DFT results

HSE predicts that RbLiSeO₄ (F-43m, cubic) has a V/N of 18.9 Å³ per atom.
TASK gives InGa3Al2P6 (Cm) a calculated electronic band gap of 2.34 eV.
r²SCAN gives Cu₂ScGaS₄ (I-4, tetragonal) a formation enthalpy of -1.04 eV per atom.
HSE gives Sr2TlTaO6 (Fm-3m) (remark: doubtful) a harmonic mean of the directional hole effective masses of 0.567 m₀.